Calculated properties

Ag-on-Li substitutional defect at the 180° ferroelectric domain wall parallel to (11-20) in R3c LiNbO$_{3}$, the Y wall, charge 0, defect at (0.25, 0.25, 0.25) of the non-polar parent's rhombohedral cell, one defect per 82 Å² of wall by LDA on r2SCAN+rVV10 geometries (remark: not checked against measurements) → domain-wall step barrier through the defect, easier direction 0.046 eV, domain-wall step barrier through the defect, harder direction 0.157 eV, E$_{a}$ for domain-wall motion past the defect (overall, easy direction) 0.264 eV, highest overall energy barrier for domain-wall motion past the defect in the harder direction 0.271 eV, ΔE‡ for motion of the undefected domain wall, same area of wall 0.141 eV
gas-phase dissociation CF3C≡CF → CF3 + C2F, parent molecule: tetrafluoropropyne by PBE0-D3(BJ)//ωB97X-D3(BJ) (remark: not checked against measurements) → BDE at 0 K 5.28 eV
Cl-modified H-Si(111) (originally one H on each top Si, 0.9 Cl/nm² in place of H), recoil ejection of Cl from the surface, kick along the outward normal to the Cl atom, which has 1 Cl-Si bond to the surface and is outermost, 1.15 nm² cell at 0 K by r2SCAN molecular dynamics (remark: this method missed its lab check on differences between elements' cohesive energies) → threshold energy for recoil ejection 4.76 eV, ratio of threshold recoil energy to frozen-atom removal energy 1.14
A-lanthanum sesquioxide, Bi substituting for La by DD-RSH-CAM (remark: this charge state isn't settled) → shortest Bi–O bond length, q = -4 2.40 Å, distance of the Bi atom from the lattice site, charge -4 0.80 Å
bare α-Al2O3(0001), ordered monolayer of the phosphonic acid C12H27O3P (R-PO(OH)2 → RPO3H* + H*, R = dodecyl, H* on a surface anion), 2.56 molecules per nm², 1 per cell by BEEF-vdW on rev-vdW-DF2 geometries (remark: not checked against measurements; protons moved, so the layer isn't quite the equation's product; includes a rearrangement of the surface) → ΔE$_{rxn}$ per molecule (vs uncoated surface + gas, negative if favourable) -4.67 eV
amorphous SiO$_{2}$ with 4.1 OH/nm², RuO4 adsorbed on a full inhibitor layer of acetic acid (bound by AcOH + OH* → C2H3O2* + H2O; 3.4 per nm²), 1.45 nm² cell by transition-state theory on r2SCAN+rVV10 (remark: not checked against measurements; one patch of a glass that a learned potential made; the slab has a lower form; with estimated vibrations) → E$_{a}$(molecular desorption, 250 °C) in the Arrhenius rate law 0.49 eV, log10(A$_{des}$ / s⁻¹) for molecular desorption at 250 °C 15.4, lg(k$_{des}$/s⁻¹), molecular desorption, T = 150 °C 9.6, lg(k$_{des}$/s⁻¹), molecular desorption, T = 250 °C 10.7, lg(k$_{des}$/s⁻¹), molecular desorption, T = 350 °C 11.4
the product complex of the gas-phase ligand exchange Hf(CH3O)4 + Si2H6 → HfH(CH3O)3 + CH3OSiH2SiH3, singlet by r2SCAN-D4//ωB97X-D3(BJ) (remark: not checked against measurements) → enthalpy relative to the separated reactants at 298 K 23.8 kJ/mol
interstitial O in amorphous In-Ga-Zn-O with an In:Ga:Zn atomic ratio of 2:3:1, charge -2, as an oxide ion, with O bonded to Ga at 1.96 Å, In at 2.07 Å, In at 2.20 Å by r²SCAN (remark: a learned potential made the glass) → maximum harmonic wavenumber ν̃_max of the defect atoms, host held fixed 515 cm⁻¹, Bader charge q$_{Bader}$ of that O -1.25 e